DFT results

O vacancy holding two H in amorphous In-Zn oxide (In:Zn = 1:1)
functional: HISS
remark: a learned potential made the glass; not checked against measurements
standard deviation over sites of the reaction energy per H of filling the vacancy from H2 gas (charge 0 when empty and 0 when filled, Fermi level at the conduction band minimum): 0.14 eV